{"compound": "Ga₃Al₂N₄Sb", "space_group": "R3m", "method": "r2SCAN", "atomic volume [Å3/atom]": 14.2}
{"compound": "CaMgPH", "space_group": "R-3m", "method": "HSE03", "atomic volume [Å3/atom]": 18.6}
{"compound": "RbLi₂InBr₅Cl", "space_group": "P1", "system": "pressurized to 4 GPa", "method": "PET-OMAD-S (machine-learned potential)", "atomic volume [Å3/atom]": 25.8}
{"compound": "intermetallic Ti₃Mn", "space_group": "Immm", "method": "r2SCAN", "atomic volume [Å3/atom]": 15.1}